First-principles data

formula & space group & system & functional & remark & result & experimental value \\
\hline
Hf$_2$Ti$_7$MnNb$_2$N$_{12}$ & Imma, #74 & dopants far apart & r2SCAN+rVV10 & doubtful: it includes the strain energy of another functional's geometry & pairwise interaction energy ΔE$_{int}$ (positive = repulsive) 0.012 eV & - \\
(010)-oriented K$_2$Ag$_2$GeSe$_4$ surface & Fddd, #70 & 13.7 Å slab & PBEsol+D3(BJ) & - & E$_{vac}$ − E$_{VBM}$ 5.04 eV & - \\
GaSeTe & P1 & - & r2SCAN+rVV10+SOC & - & hole effective mass m$_h$* harmonically averaged over directions 0.368 mₑ & - \\
MgY2Zn3 & P-3m1 & - & r2SCAN+D3(BJ)-ATM & - & DOS near E$_F$ (about ±0.4 eV) 0.471 states/eV per atom & - \\
Y$_6$ScAlN$_8$ & P2/m, #10 & $\mathrm{Sc_{Y}}^{×}$ center (site 4 of 4), 32-atom simulation cell, with respect to the elemental phases & DFT-PBEsol & - & defect formation energy -0.17 eV & - \\
(10-10)-oriented Zn$_2$Al$_7$ surface & P-31m, #162 & 8.5 Å slab & DFT-r2SCAN & - & mean nearest-neighbour (NN) spacing 2.695 angstrom; vertical distance between the film's topmost and bottommost nuclei 6.755 angstrom; shortest nearest-neighbor distance 2.657 angstrom & - \\
YRh2Sn & P63/mmc & (10-10) surface, 3.8 Å film & DFT-HSE06 & - & computed energy gap 0.00 eV & - \\
beta-Nb$_2$C & P-31m, #162 & $\mathrm{Ti_{Nb}}$ center, substitution level 1/18 & MS1 & doubtful: it includes the strain energy of another functional's geometry & substitution energy E$_{sub}$ -0.10 eV & - \\
Cs$_2$CaCd$_2$Te$_4$ & P-1, #2 & - & DFT-r2SCAN & - & computed widest band gap in the vicinity of the Fermi level 1.964 eV; computed occupied-unoccupied gap 1.964 eV & - \\
Zn5SeTe4 & Cm & (010) surface, 6.4 Å film & DFT-r2SCAN & - & mean nearest-neighbour (NN) spacing 2.526 angstrom; vertical distance between the film's topmost and bottommost nuclei 4.691 angstrom; shortest nearest-neighbor distance 2.391 angstrom & - \\
(10-11)-oriented MgZr$_2$ surface & C2/m, #12 & 5.5 Å slab & DFT (LDA) & - & DOS near E$_F$ (about ±0.2 eV) 1.013 states/eV per atom & - \\
Ba$_7$Bi$_3$O$_2$ & I4/mmm, #139 & $\mathrm{V_{Bi}}^{×}$ center (9-fold site), cell size N$_{atoms}$ = 24 & r2SCAN+SOC & - & DOS near E$_F$ (about ±0.4 eV) 0.584 states/eV per atom & - \\
SiGe & Pnnm & (100) surface, 11.1 Å film, hydrogen-capped & DFT-HSE06 & - & computed energy gap 1.84 eV & Si0.5Ge0.5 (alloy, amorphous): optical gap = 1.43 eV (film, hydrogenated a-Si,Ge:H, about 50 at.% Ge, magnetron sputtered, Tauc plot) \\
(010)-oriented ZrTiMo$_2$C$_4$ surface & C2/m, #12 & 6.2 Å slab & DFT (LDA) & - & DOS near E$_F$ (about ±0.2 eV) 0.553 states/eV per atom & - \\
(10-11)-oriented V$_6$WO$_{12}$ surface & R-3, #148 & 11.2 Å slab & DFT-PBEsol & - & workfunction 4.22 eV & - \\
Sn$_3$Ge$_3$Si$_8$ & R3m, #160 & $\mathrm{V_{Ge}}^{×}$ center (site 2 of 3), 42-atom simulation cell, with respect to the elemental phases & PET-OMat-S (machine-learned potential) & doubtful: a label or description may not fit the structure that was computed & defect formation energy 1.31 eV & - \\